Computed values

[DFT (PBE)] Nb3Fe8Al [P3m1]: net magnetic moment μ = 0.00 Bohr magnetons per atom
[DFT (PBE)] AgCrS2 [R3m], -0.75% uniaxial strain along [1-100]: net magnetic moment μ = 0.75 Bohr magnetons per atom
[hybrid DFT (HSE06)] Ruddlesden–Popper Sr2FeO3F, +0.5% biaxial strain in the (001) plane: net magnetic moment μ = 0.71 Bohr magnetons per atom
[RPBE] MoCu2Al [F-43m], on the lattice of NiCu2Al (remark: doubtful): net magnetic moment μ = 0.27 Bohr magnetons per atom
[DFT (PBE)] Pd3Fe [C2/m]: net magnetic moment μ = 1.01 Bohr magnetons per atom [experiment: Pd3Fe (Cu3Au type, Pm-3m): saturation moment per atom 1.09 μB (0 K, ordered state)]
[DFT (PBE)] MgFeF4 [Cmmm], -0.75% uniaxial strain along [001]: net magnetic moment μ = 0.67 Bohr magnetons per atom
[DFT (r2SCAN)] La2TiFeO6 [Amm2]: net magnetic moment μ = 0.40 Bohr magnetons per atom
[DFT (PBEsol)] Li2MnTa3O8 [R3m], +3% uniaxial strain along [0001], other dimensions held: net magnetic moment μ = 0.32 Bohr magnetons per atom
[WC] NiO [Fm-3m], +2.4% biaxial strain in the (001) plane, other dimensions held (remark: not the ground state; doubtful): net magnetic moment μ = 0.89 Bohr magnetons per atom
[PBE+D3(BJ)] Hf3VS8 [P2/m]: net magnetic moment μ = 0.08 Bohr magnetons per atom
[DFT (PBEsol)] breathing pyrochlore CuInCr4S8: net magnetic moment μ = 0.86 Bohr magnetons per atom
[DFT (PBE)] NiS [Fm-3m]: net magnetic moment μ = 0.00 Bohr magnetons per atom
[PBE+U] Zn2CrMnF10 [P2_1/c]: net magnetic moment μ = 0.50 Bohr magnetons per atom
[DFT (PBE)] FeCSe3 [R-3c]: net magnetic moment μ = 0.31 Bohr magnetons per atom
[DFT (PBEsol)] Fe2Ru3Ni3 [Pmmm], +2.4% uniaxial strain along [010], other dimensions held: net magnetic moment μ = 0.80 Bohr magnetons per atom
[DFT (PBE)] Cr2HF [P-4m2], at 3 GPa (remark: not the ground state): net magnetic moment μ = 1.02 Bohr magnetons per atom